First-principles data

[r2SCAN+rVV10] tetragonal AsAuTe₂ [P4/mmm]: orbital-resolved DOS at EF for Au 5d (eV⁻¹ per Au atom) = 0.18, orbital-resolved DOS at EF for As 4s (eV⁻¹ per As atom) = 0.036, orbital-resolved DOS at EF for As 4p (eV⁻¹ per As atom) = 0.49, orbital-resolved DOS at EF for Te 5s (eV⁻¹ per Te atom) = 0.038, orbital-resolved DOS at EF for Te 5p (eV⁻¹ per Te atom) = 0.43
[r2SCAN+rVV10] triclinic F₆H₅O₂Sb [P1̄]: number of 5s electrons per antimony atom in filled states = 0.6, occupied Sb 5s band centre relative to the VBM = -7.42 eV, number of 5p electrons per antimony atom in filled states = 0.8, occupied Sb 5p band centre relative to the VBM = -4.11 eV, number of 2p electrons per oxygen atom in filled states = 5.0, occupied O 2p band centre relative to the VBM = -3.16 eV
[r2SCAN] monoclinic Mg₃Rh₂Zn₄ [C2/m]: number of 4d electrons per rhodium atom in filled states = 8.9, mean energy of the filled rhodium 4d states measured from the Fermi level = -2.24 eV, number of 3d electrons per zinc atom in filled states = 10, mean energy of the filled zinc 3d states measured from the Fermi level = -7.47 eV
[r2SCAN] hexagonal Al₃Hf₃NiPdRh [P6̄]: C11 = 253 GPa, C12 = 101 GPa, C13 = 132 GPa, C33 = 202 GPa, C44 = 102 GPa
[r2SCAN] Cs3NaSi4 [Cmcm]: volume = 35 Å³ per atom
[r2SCAN shifted to the HSE06 gap] rhombohedral GeNa₂S₄Sr [R3c]: direct absorption onset at α = 1 μm⁻¹ = 3.95 eV, calculated absorption onset energy minus bandgap = 0.13 eV, direct absorption onset at α = 10 μm⁻¹ = 4.31 eV, direct-transition absorption coefficient α(589 nm) = 0.00 per μm, ideal solar cell efficiency for a 0.5 μm thick absorber with direct absorption only = 0.1 %
[r2SCAN+rVV10 shifted to the HSE06 gap] rhombohedral Bi₂Cs₂Rb₂Zn [R3̄m]: calculated absorption onset energy minus bandgap = 0.78 eV, direct absorption onset at α = 10 μm⁻¹ = 2.16 eV, direct-transition absorption coefficient α(589 nm) = 7.1 per μm, ideal solar cell efficiency for a 0.5 μm thick absorber with direct absorption only = 14.4 %
[r2SCAN+U+rVV10] monoclinic Br₂Cu₃O₆Se₂ [C2/m]: avg. Bader charge (Cu) = 1.20 e, avg. Bader charge (Se) = 2.05 e, avg. Bader charge (Br) = -0.54 e, avg. Bader charge (O) = -1.10 e